First-principles data

Compound & Case & Theory & Remark & Result \\
\hline
a free-standing (001) film of 6 cation layers cut from monoclinic (P21/c) ZrO2 & with 1 HF taken up on each face per 27 Å² cell & r²SCAN+rVV10 & not checked against measurements & vertical distance from cation layer 1 to cation layer 2, counted from the surface and averaged over the upper and lower faces 2.640 Å; vertical distance from cation layer 2 to cation layer 3, counted from the surface and averaged over the upper and lower faces 2.627 Å; vertical distance from cation layer 3 to cation layer 4, counted from the surface and averaged over the upper and lower faces 2.629 Å \\
free-standing (111) slab of polar orthorhombic (Pca21) HfO$_{2}$ with 3 cation layers & polar axis along c, in-plane lattice parameters relaxed, areas refer to the as-cut cell, clean surfaces & r²SCAN+rVV10 & not checked against measurements & interlayer separation Δz between cation planes 1 and 2 (plane 1 at the positive polar surface) 3.014 Å; interlayer separation Δz between cation planes 2 and 3 (plane 1 at the positive polar surface) 3.016 Å \\